crystal; symmetry; system; theory; remark; result
NbCr6Sn3Ge3; P3m1, No. 156; -; r2SCAN; -; formation energy 0.26 eV/atom
AlBP2; Pmn2_1, No. 31; neutral Al vacancy defect (v_{Al}), 32-atom host supercell; HSE06; -; "theoretical widest gap near the Fermi level 0.658 eV; theoretical gap between filled and empty levels 0.658 eV; net spin moment of the cell 1 μB; largest spin moment on one atom 0.293 μB"
Co2PtNi2; I4/mmm, No. 139; (110) face, film 7.3 angstroms in thickness; HSE03; -; theoretical band gap 0.00 eV
Ti3Pt2NiGe3; P3m1; neutral Ti vacancy (next to 6 Ge, 3 Ni and 1 Pt), 36-atom cell; r²SCAN+rVV10+SOC; -; "theoretical widest gap near the Fermi level 0.709 eV; theoretical gap between filled and empty levels 0.000 eV"
SrCu2O2; Fddd, No. 70; Se-on-Cu substitution (Se_{Cu}), 1 out of 12; r2SCAN; -; "net spin moment of the cell 1.002 μB; largest spin moment on one atom 0.259 μB"
MgZn3S3Te; P3m1; neutral Te vacancy (next to 4 Zn), 48-atom cell; HSE06; -; "theoretical widest gap near the Fermi level 1.043 eV; theoretical gap between filled and empty levels 1.043 eV"
Fe2PtNi; I-4m2; -; PBEsol+DMFT; -; theoretical band gap 0.00 eV
Ca3Pt4Si2; C2/m, No. 12; (010) face, film 8.5 angstroms in thickness; optB88-vdW; doubtful: it includes the strain energy of another functional's geometry; surface energy 1.25 J/m2